Computed values

- Ge13Nd3Os4 in #223: r2SCAN meta-GGA formation energy -0.32 eV per atom